Computed values

compound, system, theory, remark, shortest bond length Ru-Ru [Å], longest bond length Ru-Ru [Å], bond length Ru-I (to the adsorbate) [Å]
pristine Ru(0001), "surface Ru atom (bonded to 9 Ru, and to I of the adsorbate; level with the adsorbate-free surface's top heavy atom; one of 8 alike) beside intact adsorbed TiI4, surface coverage 0.99 nm⁻²", r2SCAN+rVV10, "partly dissociated, with a bond stretched by over 18%; at best metastable, as a reacted form is lower", 2.57, 2.75, 2.80